Q: What does HSE06-D3(BJ)//r2SCAN+rVV10 give for the reaction SiMe3(NMe2) → SiMe3* + NMe2* (opening one of the surface's Si-O bonds; SiMe3(NMe2) = (dimethylamino)trimethylsilane) on fluorine-functionalized amorphous SiO2 at a coverage of 4.1 F/nm² (cell footprint 1.45 nm²) (remark: r2SCAN+rVV10 missed its lab check on barriers; an unconfirmed saddle; one patch of a glass that a learned potential made; the slab has a lower form)?
A: The activation barrier (from the adsorbed state) is 1.14 eV and the transition-state energy (relative to the separated reactants) is 0.38 eV.

Q: What does HSE06-D3(BJ)//r2SCAN+rVV10 give for the reaction SiCl4(g) → SiCl3* + Cl* (dissociative adsorption) at two neighbouring top atoms (bare Si and bare Si) on Si(111) with H termination away from the reaction site (cell cross-section 1.15 nm² parallel to the surface) (remark: r2SCAN+rVV10 missed its lab check on barriers)?
A: The activation barrier (from the adsorbed state) is 0.44 eV, the transition-state energy (relative to the separated reactants) is -0.09 eV, the reverse barrier is 2.80 eV and the overall barrier (largest rise from any state to a later one) is 0.44 eV.